First-principles data

We ran PET-OMat-S (machine-learned potential) on In6NP3Sb2 (P3m1) (-1.6% [1-100] uniaxial strain) and found that its volume per atom is 27.5 Å³ per atom. When PtNiSn2 (P-3m1) is calculated with PET-OMat-S (machine-learned potential), the volume per atom is 19.1 Å³ per atom. We ran PBEsol on CrPbSTe (R3m) (remark: not the ground state) and found that its volume per atom is 22.7 Å³ per atom. We ran PET-OMAD-S (machine-learned potential) on CsNaGe2Br6 (Pm) and found that its volume per atom is 32.9 Å³ per atom.